When LaAg2Sn (P63/mmc) is calculated with MACE-MPA-0 (machine-learned potential), the bulk modulus B0 is 70 GPa.
When BaCd2Pd2Sr2 (C2/c) is calculated with PET-OMat-S (machine-learned potential), the bulk modulus B0 is 32 GPa.
We ran PBEsol on Cu2HgSiS3Se (Cm) and found that its bulk modulus B0 is 80 GPa.
When Cs2H4Ni (I4/mmm) is calculated with PBEsol, the bulk modulus B0 is 13 GPa.
We ran MACE-MPA-0 (machine-learned potential) on SrMgPd4Sn2 (R-3m) and found that its bulk modulus B0 is 58 GPa.
When Au4ScSr2YZn4 (C2/m) is calculated with SevenNet-l3i5 (machine-learned potential), the bulk modulus B0 is 53 GPa.
We ran PET-OMat-S (machine-learned potential) on Y3PdAl3Si2 (P-62m) and found that its bulk modulus B0 is 93 GPa.
When ordered PdGeSe0.25S0.75 (P1) is calculated with PET-OMat-S (machine-learned potential), the bulk modulus B0 is 104 GPa.
When AgNbNi4 (F-43m) is calculated with LDA, the bulk modulus B0 is 241 GPa.
We ran PET-OMat-S+D3(BJ) (machine-learned potential) on AuGaTe2 (I-42d) and found that its bulk modulus B0 is 53 GPa.
When Al10InZn (C2/m) is calculated with MACE-MPA-0 (machine-learned potential), the bulk modulus B0 is 76 GPa.
We ran SevenNet-l3i5 (machine-learned potential) on Al3ScTe6 (R3) and found that its bulk modulus B0 is 35 GPa.
We ran PET-OMAD-S (machine-learned potential) on BiO8SiSrV (P3) (remark: doubtful: the cell is unstable against strain in DFT) and found that its bulk modulus B0 is 47 GPa.
We ran r2SCAN on As2LaPd2Sr (Imm2) and found that its bulk modulus B0 is 85 GPa.
When O3PdSe (P21/m) is calculated with rev-vdW-DF2, the bulk modulus B0 is 29 GPa.
When Sn5BiSb4 (I4/mmm) is calculated with PBEsol, the bulk modulus B0 is 58 GPa.